Computed values

formula & space group & system & functional & remark & electron band mass [m_0] & observed \\
\hline
Na4Mg4Sb3P & Cm, no. 8 & - & r2SCAN & - & 0.16 & - \\
ordered Cd0.25Zn0.75O & Amm2, no. 38 & - & RPBE+D3 & - & 0.13 & - \\
Y3ScAl2N6 & C2, no. 5 & - & PBE & - & 0.31 & - \\
ordered AlAs0.2Sb0.8 & R3m, no. 160 & - & PBEsol & - & 0.11 & - \\
Hf3ZrS4Se4 & P3m1, no. 156 & 2D sheet, 2-layer stack & PBE+D3(BJ) & - & 0.38 & - \\
Al5InAs5P & Cm & - & PBEsol & doubtful & 0.32 & - \\
AlCl3 & C2/m, no. 12 & 2D sheet, 3-layer stack & r2SCAN+D3(BJ) & - & 1.11 & - \\
ordered Sn1.5Ge1.5N4 & Pm, no. 6 & - & PBEsol & - & 0.16 & - \\
InGaSSe & P6_3mc, no. 186 & - & LDA & - & 0.11 & - \\
MgGeO3 & C2/m, no. 12 & - & revPBE & - & 0.30 & - \\
GaScO3 & C2/m, no. 12 & - & PBE & - & 0.43 & - \\
CuGaW2O8 & C2/c, no. 15 & - & LDA & - & 1.73 & - \\
Hf3N4 & Fd-3m & - & vdW-DF-C09 & - & 0.24 & - \\
Sn2GeCSi4O16 & C2, no. 5 & - & revTPSS & - & 0.68 & - \\
LiO4I & I41/a & sheet, 1 layer & PBE+D3(BJ) & - & 1.07 & - \\
ordered Ga2Se0.5S2.5 & P1, no. 1 & - & PBE & - & 0.22 & - \\
Al2Ga4P3As3 & P1 & - & PBEsol & doubtful & 0.35 & - \\
ZrTiN2Cl2 & P2/m, no. 10 & - & r2SCAN & - & 1.23 & - \\
AuI & P42/ncm & sheet, 1 layer & PBE+D3(BJ) & doubtful & 1.31 & - \\
ScInAl2N4 & Pm, no. 6 & - & LDA & - & 0.27 & - \\
Y2Bi3SbO8Br2 & I4mm, no. 107 & - & PBEsol & - & 0.24 & - \\
Zn4TeSSe2 & Cm & - & r2SCAN & - & 0.15 & - \\
In2AlGaSb4 & I-4 & - & PBEsol & doubtful: the gap is so narrow that the bands may be inverted & 0.02 & - \\
β-CdH2O2 & - & 2D sheet, thickness 1 layer & r2SCAN+rVV10 & - & 0.45 & - \\
ZrAsBr & P3m1, no. 156 & 2D sheet, 2-layer stack & LDA & - & 1.27 & - \\
3R-MoS2 & - & - & optB86b-vdW & - & 0.61 & MoS2 (P63/mmc): electron mass 0.85 m_e (approximate, electron-doped surface layer, density of order 1e13 cm-2, ARPES) \\
HfSiSn2O8 & Immm & - & AM05 & - & 0.28 & - \\
GaAlP2 & P3m1 & - & TPSS & - & 0.28 & - \\
NaLiTaNbO6 & R3, no. 146 & - & LDA & - & 1.14 & - \\
CdMg3Se2Te2 & Cmm2, no. 35 & - & PBEsol & - & 0.15 & - \\
Zn5S2Se2Te & Imm2 & - & PBEsol & - & 0.11 & - \\
K2PdBr3Cl & Amm2 & - & PBEsol & - & 0.77 & - \\